DFT results

1. PbMgCdSn₂S₅ (Amm2): r²SCAN (remark: doubtful: it includes the strain energy of another functional's geometry) formation energy per atom -0.74 eV atom⁻¹
2. MoPtSi (I4mm): GGA-PBEsol formation energy per atom -0.29 eV atom⁻¹